Simulation summary

* ordered ReS₀.₅Se₁.₅, 2D sheet: WC (remark: doubtful) work function 4.39 eV